Computed values

We ran r2SCAN ΔSCF on r2SCAN+rVV10 geometries on a C atom (in C4H11NSi; bonded to 3 H and C; one of 2 alike) of the adsorbed product of the step N-SiH2(NEt2)* + H → N-SiH2(NEtCHMe)* + H2 (earlier: SiH2(NEt2)2 binds at N-H and loses NEt2 as HNEt2) on NH2- and NH-covered beta-phase Si3N4(0001) (6.0 and 6.0 per nm², respectively) (coverage 0.67 per nm²) (remark: not checked against measurements; the product may have lower forms) and found that its core-level C 1s binding-energy shift (relative to C bonded to 3 H and C in gaseous SiH2(NEt2)2) is -0.86 eV, its initial-state part of the C 1s shift (relative to C bonded to 3 H and C in gaseous SiH2(NEt2)2) is -0.20 eV and its final-state (screening) part of the C 1s shift (relative to C bonded to 3 H and C in gaseous SiH2(NEt2)2) is -0.66 eV.
We ran PBE0-D3(BJ)//ωB97X-D3(BJ) on the gas-phase ion-pair formation e⁻ + 4-CF3C6H4NH2 → C6H6N⁺ (SMILES Nc1cc[c]cc1) + CF3⁻ + e⁻ (parent molecule: 4-(trifluoromethyl)aniline) (remark: not checked against measurements) and found that its thermochemical threshold energy at 0 K is 10.69 eV.
We ran transition-state theory on r2SCAN-D4//PBE0-D3(BJ) on the gas-phase reaction AlCl2(OEt) → AlCl2(OH) + C2H4 (remark: not checked against measurements) and found that its log10 of the high-pressure rate constant in s⁻¹ (200 °C) is -13.7, its log10 of the high-pressure rate constant in s⁻¹ (300 °C) is -9.0 and its log10 of the high-pressure rate constant in s⁻¹ (400 °C) is -5.6.
When gaseous GaCp (name: (cyclopentadienyl)gallium) is calculated with CCSD(T)//ωB97X-D3(BJ) (remark: not checked against measurements), the vertical ionization energy is 8.88 eV and the adiabatic ionization energy is 8.26 eV.
We ran LAK ΔSCF on r2SCAN geometries on a Ga atom (neighbours O at 1.88, 1.88, 1.89, 1.98 and 2.07 Å; nearest metal In at 3.03 Å) in amorphous multicomponent oxide with In, Ga and Zn cations in a mole ratio of 4:1:1 (defect-free, quenched sample 1) (remark: not checked against measurements; a learned potential made the glass) and found that its core-level Ga 2p binding-energy shift (relative to its element's mean in the defect-free film) is -0.21 eV.
We ran PBE0-D3(BJ)//ωB97X-D3(BJ) on the gas-phase dissociative electron attachment e⁻ + CaMe2 → CaMe + CH3⁻ (remark: not checked against measurements) and found that its thermochemical threshold energy at 0 K is 2.07 eV.
We ran r2SCAN+rVV10 on SiCl4 adsorbed on bare 4H-SiC(11-20) (coverage 0.93 per nm², intact) (remark: this method missed its lab check; at best metastable, as a reacted form is lower in r2SCAN+rVV10) and found that its adsorption energy (negative if bound) is -0.65 eV.
We ran r2SCAN with half a core hole on an O atom (neighbours Ga at 1.93 Å (which has 4 O), Zn at 2.01 Å (5 O), Zn at 2.06 Å (4 O), In at 2.23 Å (6 O); 3.59 Å from the defect) at an O vacancy (charge +2; the missing O was bonded to 1 In and 3 Zn; nearest metals Zn at 2.0 Å, In at 2.2 Å, Zn at 2.4 Å, Zn at 2.7 Å and Zn at 3.3 Å) in non-crystalline InGaZnO4 (1 eV broadening, energy scale calibrated to ZnO's measured peak) (remark: not checked against measurements; a learned potential made the glass; includes a lasting rearrangement of the glass) and found that its peak cross-section of the O K-edge absorption (1st of 4 peaks) is 1.32 Mb, its peak cross-section of the O K-edge absorption (2nd of 4 peaks) is 0.89 Mb, its peak cross-section of the O K-edge absorption (3rd of 4 peaks) is 0.78 Mb and its peak cross-section of the O K-edge absorption (4th of 4 peaks) is 0.53 Mb.
When the pure edge threading dislocation with b = 1/3⟨11-20⟩ in hexagonal GaN (space group No. 186) (Burgers vector 1/3⟨11-20⟩, line along [0001], glide plane (1-100), core structure: 8 ring, dipole array with cores 18 Å apart) is calculated with DFT-r2SCAN (remark: this method missed its lab check), the core energy above that of the lowest structure in r2SCAN is 0.115 eV/Å.
When an O atom (bonded to 1 In and 2 Ga; 2.89 Å from the defect) at an O vacancy holding one H (charge +1; as H on metal; the missing O was bonded to 3 In and 1 Ga; nearest metals Ga at 1.8 Å, In at 2.3 Å, In at 2.4 Å, Ga at 3.2 Å and In at 3.3 Å) in amorphous In-Ga oxide (In:Ga = 1:1) is calculated with DFT-r2SCAN (remark: not checked against measurements; a learned potential made the glass; without the cell's charged background, about 0.2 eV higher per unit of positive charge; with the core hole its sign may differ), the initial-state O 1s binding-energy shift (relative to its element's mean in the defect-free film) is 0.11 eV and the initial-state O 1s binding-energy shift (relative to the same atom without the defect) is -0.24 eV.
We ran RPBE + transition-state theory with r2SCAN vibrations on the Ni adatom on Al/Ni-terminated D513 Ni2Al3(11-20) (ideal cut) (remark: the same calculation in r2SCAN missed its lab check on pure metals' adatoms; uses lower magnetic states in which it wasn't relaxed; this ideal face wouldn't be stable in equilibrium) and found that its log10 of the defect's own diffusion coefficient in cm²/s at 300 °C (across [001]) is -20.9, its log10 of the surface mass-transport diffusivity δD in cm³/s at 100 °C (across [001], stoichiometric crystal) is -42.8, its log10 of the surface mass-transport diffusivity δD in cm³/s at 300 °C (across [001], stoichiometric crystal) is -31.1 and its log10 of the surface mass-transport diffusivity δD in cm³/s at 400 °C (across [001], stoichiometric crystal) is -27.9.
When C6H6 adsorbed on Al-terminated γ-TiAl(110) is calculated with rev-vdW-DF2, the C-C bond length within the adsorbate is 1.40 Å.
When HF-induced splitting of Ge(SiH3)3-SiH3 (SiGe model cluster) at its Ge–Si bond under aqueous conditions (3 further explicit waters, etchant at 1 mol/L, direct path with no adduct) is calculated with ωB97M-V/SMD//B3LYP-D4 (remark: this method missed its lab check), the electronic energy of the reactant complex relative to the separated reactants is -18.9 kJ/mol, the electronic energy of the transition state relative to the separated reactants (Ge-F forms, Ge-Si breaks and 4 H transfers) is 153.6 kJ/mol and the electronic energy of the product complex relative to the separated reactants is -5.7 kJ/mol.
We ran transition-state theory on rev-vdW-DF2//r2SCAN+rVV10 on HfCl4 adsorbed on a full inhibitor layer of bis(dimethylamino)dimethylsilane (bound by SiMe2(NMe2)2 → SiC6H17N2* + ½ H2; 1.2 per nm²) on clean Pt(111) surface (1.67 nm² cell, gas at 10 Pa) (remark: not checked against measurements; with estimated vibrations) and found that its log10 of the equilibrium fractional coverage by the intact molecule, ignoring reactions (250 °C) is 0.0.
We ran RPBE on rescaled rev-vdW-DF2 geometries on diffusion of subsurface H toward the Al-terminated θ-CuAl2(001) surface (the most weakly bound atom of an adsorbed layer of 9.6 H atoms/nm² (7 per cell), with the others left on the surface, from its most stable site up to 2.15 Å deep to that on the surface) (remark: not checked against measurements; the saddle leads to a state with another adatom moved) and found that its overall barrier (without zero-point energy) is 0.36 eV.
We ran rev-vdW-DF2 on CpH adsorbed on Si-terminated IrSi(011) (axes b < a < c) (remark: this method missed its lab check on binding energies) and found that its harmonic free energy of adsorption at 10 Pa (200 °C) is -0.44 eV, its harmonic free energy of adsorption at 10 Pa (300 °C) is -0.15 eV and its harmonic free energy of adsorption at 10 Pa (400 °C) is 0.14 eV.